Calculated properties

Ti3NbMn4 in C2/m; DFT-HSE06; calculated E$_{gap}$ 0.00 eV
Ga2 Pu1 in P6/mmm, +1.5% biaxial strain in the (11-20) plane; DFT-PBEsol; calculated E$_{gap}$ 0.00 eV
Al2 Ni1 Se4 in C2/m; SevenNet-l3i5 (machine-learned potential) (remark: not the ground state); G$_{Hill}$ 20.39 GPa; isotropic Young's modulus in the Voigt–Reuss–Hill (VRH) scheme 56.23 GPa; VRH Poisson's ratio 0.379; longitudinal sound speed in the polycrystalline material 4.437 km/s; transverse sound velocity v$_t$ of the polycrystalline aggregate 1.961 km/s; Debye temperature from elastic constants 246.2 K
Mg2Ga2S2Se3 in P-3m1; SevenNet-l3i5+D3(BJ) (machine-learned potential); C$_{44}$ 15.65 GPa; VRH Poisson's ratio 0.282
Cu1 P2 S6 V1 in P2/c; r²SCAN+D3(BJ) (remark: not the ground state); crystallographic density D$_x$ 3.239 g/cm³; avg. NN distance r$_{NN}$ 2.104 angstrom; a-axis length 6.629 angstrom; cell length b 10.21 angstrom; lattice constant c 5.857 angstrom; conventional unit-cell parameter β 107.5 degrees
ordered GeSe$_{0.25}$Te$_{0.75}$ in Pm, -0.8% uniaxial strain along [100]; r²SCAN+rVV10; atomic volume 26.3 Å3/atom
Nb1 Pd1 Ta1 in P4/nmm; PET-OMat-S (machine-learned potential); atomic volume 17.2 Å3/atom
As1 C2 V4 Zn1 in P-6m2, -1.5% uniaxial strain along [11-20]; DFT-HSE06; electronic density of states near the Fermi level (within about 0.2 eV) 0.369 states/eV per atom; ΔE vs. the undeformed cell 2.645 meV atom⁻¹; tension-positive uniaxial stress -4.902 GPa